Task: estimate the r2SCAN result for a P_i center in cubic Mo-Al compound Mo3Al (Pm-3n) (most stable site, P next to 3 Mo and 2 Al, host Mo displaced off the lattice sites).
Answer: P Bader charge -1.47 e and QTAIM atomic basin volume of P 16.0 Å^3

Q: What does r2SCAN give for the P_In-H_i complex in ZB indium phosphide (charge +1, atom: P with 3 P at 2.26 Å, part of the defect)?
A: The QTAIM atomic charge of P in the ground state is 0.05 e and the Bader charge difference Δq of P (defective minus pristine crystal) is 0.87 e.

Task: estimate the r2SCAN result for a P_Ru center in hexagonal ruthenium (Ru) (P63/mmc) (96-site supercell).
Answer: P Bader charge -0.35 e, d_min(P-Ru) 2.63 Å, displacement of P from the ideal lattice site 0.00 Å, P coordination number (CN) 12, trace of the relaxation volume tensor -1.3 Å^3 and lowest eigenvalue of the elastic dipole tensor -2.8 eV

Task: estimate the r2SCAN result for P at an Ta site in a-Ta40W35Si25 (mean over sites) (remark: a learned potential made the glass).
Answer: net Bader charge of P -1.17 e, Bader region volume of the P atom 17.0 Å^3, magnetic moment of P 0 Bohr magnetons and nearest-neighbour distance from P 2.44 Å

Task: estimate the r2SCAN result for an extra P atom in amorphous W36Si14N50 (relaxed from the largest voids, mean over sites) (remark: a learned potential made the glass).
Answer: electrons lost by P at its resting site (Bader analysis) -0.41 e, Bader volume of P at its equilibrium site 17.2 Å^3, μ(P) at the equilibrium site 0 Bohr magnetons and separation of the phosphorus atom from its closest neighbor in the relaxed state 2.09 Å